According to DFT-PBEsol, a neutral Si vacancy in TiSiO4 [P-6m2] (36-atom cell, from the pure elements) (remark: doubtful: it includes the strain energy of another functional's geometry) has a formation energy of 16.70 eV.
According to MACE-MPA-0 (machine-learned potential), neutral interstitial Cd in CdClHO [#186] (vs. pure elements, 32 atoms/cell) has a formation energy of 1.49 eV.
At the PET-OMat-S (machine-learned potential) level, a neutral missing N atom (next to 1 Ge and 3 Si) in ordered Ge0.5Si2.5N4 [#166] (vs. pure elements, 28 atoms/cell) shows a formation energy of 3.48 eV.
According to DFT-PBE, a neutral missing Li atom (next to 4 Li and 4 Sb) in cubic Li3Sb (32-atom host supercell, Li-rich regime) has a formation energy of 1.04 eV.
According to SevenNet-l3i5 (machine-learned potential), a neutral Al antisite on the Co site in Al5Co [#10] (+2% biaxial strain in the (001) plane (cubic {111}), 24-atom supercell, Co-rich conditions) has a formation energy of 0.63 eV.
According to MACE-MPA-0+D3(BJ) (machine-learned potential), a neutral missing Ge atom in a sheet of GeS (32-atom host supercell, Ge-rich regime) has a formation energy of 0.82 eV.
At the DFT-PBE level, a neutral missing C atom (next to 3 Hf and 3 Ti) in C2Hf2N3Ti3 [#160] (vs. pure elements, 40 atoms/cell) shows a formation energy of 1.35 eV.
According to MACE-MPA-0 (machine-learned potential), a neutral Ge-on-Sc antisite (site 2 of 2) in GeSc2Te4 [I-4m2] (35-atom cell, from the pure elements) has a formation energy of 3.05 eV.